DFT results

- Ru(0001) (clean) vs. a-SiO2 (4.1 OH nm⁻²), initial uptake of RuO4 after the inhibitor (dimethylamino)trimethylsilane (100 Pa; a layer with a one-molecule gap in each cell wherever it stays), precursor pressure at the surface 10 Pa: transition-state theory on rev-vdW-DF2//r²SCAN+rVV10 (no better than guessing on published processes) (remark: this method missed its lab check on sticking probabilities; first steps on ideal surfaces, not a film's selectivity; one patch of a glass that a learned potential made; the slab has a lower form; this approach missed its lab check on selectivity; uptake on Ru(0001) may be too high; uptake on SiO2 may be too high) log10 of the uptake rate on Ru(0001) over that on SiO2 (150 °C) 14.9, log10 of the uptake rate on Ru(0001) over that on SiO2 (250 °C) 13.2